Calculated properties

Compound  Symmetry  System  Theory  Remark  Result  expt.
trigonal PtSnSSe$_3$  P3m1, trigonal  Br substitutional on S, on 1 of 4 sublattice sites  vdW-DF-C09  -  density of states N(E) averaged over approximately E$_F$ ± 0.4 eV 0.167 states/eV per atom  -
cubic silver (Ag)  Fm$\bar{3}$m, cubic  (1 1 0) surface, 4.4 Å slab  EAM (force field)  -  surface energy γ 1.03 J/m2  Ag (Fm-3m): mean surface energy 1.1 J/m² (solid-vapour, at the melting point)
monoclinic CuAl$_2$  C2/m, monoclinic  -  LDA (VWN)  -  density of states N(E) averaged over approximately E$_F$ ± 0.2 eV 0.298 states/eV per atom  -
delafossite AgInO2  R-3m  (11-20) surface, 6.6 Å film  PBEsol  -  mean nearest-neighbour distance 2.057 Å; z$_{max}$ − z$_{min}$ of the slab's atomic positions 5.010 Å; smallest interatomic separation 2.026 Å  -
monoclinic Ti$_5$HfN$_6$  P2/m, monoclinic  -  LDA  -  density of states N(E) averaged over approximately E$_F$ ± 0.4 eV 0.379 states/eV per atom  -
HfVO4  Cmmm  (010) surface, 13.3 Å film  PBE  doubtful  magnetic moment per atom 0.11 Bohr magnetons per atom  -
monoclinic zinc metastannate (ZnSnO$_3$)  C2/m, monoclinic  (1 0 0) surface, 19.0 Å slab  PBE  -  surface energy γ 0.60 J/m2  -
ordered NiGe$_{0.5}$Si$_{0.5}$  -  (100)-oriented film, approximately 9 Å thick  PBE  -  workfunction 4.45 eV  -
HfSnS4  Imma  Sb substituting for Sn, 1 in 4  PBEsol  -  a-axis lattice constant 7.217 Å; b-axis length 7.305 Å; lattice parameter c 10.45 Å; mean dopant-site bond length (CN = 6) 2.593 Å; atomic volume change ΔΩ/Ω$_0$ 0.470 %  -
monoclinic ordered Mg$_{0.5}$Zn$_{0.5}$I$_2$  P2/m, monoclinic  -  r2SCAN+D3(BJ)  -  formation energy per atom -1.14 eV/atom  -
orthorhombic ordered Cd$_{0.5}$Zn$_{0.5}$Se$_{0.5}$Te$_{0.5}$  Pmm2, orthorhombic  As substitutional on Se, on 1 of 8 sublattice sites  HSE06  -  calculated widest band gap in the vicinity of the Fermi level 1.014 eV; calculated energy gap between occupied and unoccupied states 0.098 eV; maximum site-projected spin moment 0.064 μ_B  -
trigonal ordered In$_{0.5}$Ga$_{0.5}$N  P3m1, trigonal  O substitutional on N (next to 1 Ga and 3 In), ε$_{biaxial}$ = +1%, strain plane (0001) in the ordered-cell basis, doping level 1/18  MACE-MPA-0+D3(BJ) (machine-learned potential)  -  energy of substitution -2.73 eV  -